| formula | symmetry | system | theory | remark | VBM depth below vacuum [eV] |
|---|---|---|---|---|---|
| Lu2CAt2 | P-3m1 | 2D sheet, 1-layer slab | rev-vdW-DF2 | - | 4.24 |
| YLuS3 | Cmcm | (110) surface, 3.6 Å film | r²SCAN | - | 5.67 |
| Zr3S5Te | - | 2D sheet | HSE | - | 6.50 |
| elpasolite CrNaK2F6 | - | (1 1 0)-oriented surface, film 11.7 angstroms in thickness | r2SCAN+rVV10 | - | 5.27 |
| MgCdSSe | Pmc21 | (010) surface, 7.2 Å film | HSE | - | 6.71 |
| Pb5S2SeTe2 | Imm2 | (010) surface, 12.4 Å film | r²SCAN | - | 4.65 |
| Y2AsSb | P63/mmc | (11-20)-oriented surface, film 4.2 angstroms in thickness | HSE | - | 5.36 |
| Al5P4Sb | I-4 | (1 0 0)-oriented surface, film 13.3 angstroms in thickness | HSE | - | 5.33 |
| scheelite-type MoCaO4 | - | (1 0 1)-oriented surface, film 4.7 angstroms in thickness | HISS | - | 8.97 |
| GaCuOS | P21/c | (0 0 1)-oriented surface, film 5.9 angstroms in thickness | HLE16 | - | 7.54 |
| NbGdO4 | P2/c | (0 1 0)-oriented surface, film 10.9 angstroms in thickness | GGA-PBEsol | - | 6.99 |
| Mo4WS4Se6 | Cm | 2D sheet, 1-layer slab | HSE06+D3(BJ) | doubtful | 6.05 |
| BiCuBaSe3 | P21/m | (0 1 0)-oriented surface, film 6.2 angstroms in thickness | N12 | - | 4.03 |
| HgAg2I4 | I-42m | (1 0 1)-oriented surface, film 5.7 angstroms in thickness | GGA-PBEsol | - | 5.83 |
| Pb2SrTe3 | P-3m1 | (10-10)-oriented surface, film 11.9 angstroms in thickness | HISS | - | 5.42 |
| SnTeS4 | C2/m | 2D sheet, thickness of 5 layers | r2SCAN+D3(BJ)-ATM+SOC | doubtful: the cell may not be fully relaxed | 5.95 |
| La2AsSb | P63/mmc | (11-20) surface, 8.8 Å film | HISS | doubtful: this k-mesh is coarse for a metal | 3.66 |
| Zn2CdTe3 | Imm2 | (0 1 0)-oriented surface, film 6.6 angstroms in thickness | r²SCAN | - | 5.50 |
| AlCdAgTe3 | Cm | (0 1 0)-oriented surface, film 4.4 angstroms in thickness | HISS+SOC | - | 5.98 |
| W2S3Te | C2/m | 2D sheet, 1-layer slab | rVV10 | doubtful | 5.93 |
| ZrGeO4 | I41/a | (101) surface, 4.4 Å film | TASK | - | 7.22 |
| Pb3SeTe2 | P4/nmm | (1 0 0)-oriented surface, film 11.3 angstroms in thickness | r²SCAN | - | 4.78 |
| Bi2Na5Cs | P3m1 | (11-20)-oriented surface, film 10.9 angstroms in thickness | DFT-LDA | - | 2.74 |
| GaInF6 | R-3 | (11-20)-oriented surface, film 7.8 angstroms in thickness | r2SCAN+D3(BJ)-ATM | - | 10.07 |